{"compound": "ordered In0.5Al0.5Sb", "space_group": "P3m1, no. 156", "system": "uniaxial strain ∥ [11-20]: -1%", "method": "r²SCAN", "electron effective mass m* [m₀]": 0.08}